When 2H-MnBaO3 (P63/mmc, #194) (-1.5% isotropic strain within the (0001) plane) is calculated with PBEsol, the lattice constant a is 5.577 angstrom, the unit-cell parameter c is 4.886 angstrom, the calculated density is 6.063 g/cm³, the average nearest-neighbor distance is 2.083 angstrom, the shortest center-to-vertex distance in the Mn coordination polyhedron is 1.905 angstrom and the longest center-to-vertex distance in the Mn coordination polyhedron is 1.905 angstrom. As measured, unstrained MnBaO3 (BaNiO3 type, P63/mmc) has a = 5.7, c = 4.8 Å (low-temperature form). As measured, unstrained MnBaO3 (β, hexagonal, P63/mmc) has a density of 6.11 g/cm³ (X-ray density). When hexagonal TiCo6SiGe5 (P6mm, #183) (+1.5% [0001] uniaxial strain, lateral dimensions fixed) is calculated with r²SCAN, the total magnetic moment per atom is 0.5 μ_B/atom. We ran rVV10 on trigonal ZrSi4C3Ge2 (P3m1, #156) and found that its density of states within about 0.2 eV of the Fermi energy is 0.298 states/eV per atom. We ran HSE06 on LuPbAsI2 (P-6m2) and found that its computed minimum vertical band gap is 1.371 eV.